When Ag₃Co₄Ni (Cmmm) is calculated with EAM (force field), the Debye temperature from elastic constants is 310.8 K. We ran HSE06 hybrid DFT on Bi₂CoLa₄ (Cmmm) and found that its Debye temperature from elastic constants is 156.3 K.